| crystal | case | theory | minimum internuclear distance r_min(Sb–H) [angstrom] | Sb–Cl distance [angstrom] |
|---|---|---|---|---|
| gaseous SbH2Cl⁺ | doublet, rearranged, cation of: chlorodihydridoantimony | ωB97X-D3(BJ) | 1.699 | 2.596 |